Simulation summary

Crystal, Symmetry, System, Functional, Remark, Surface energy [J/m2]
Ni₃P, No. 63, "(001) surface plane, 6.6 Å film", hybrid DFT (HSE06), doubtful: it includes the strain energy of another functional's geometry, 1.98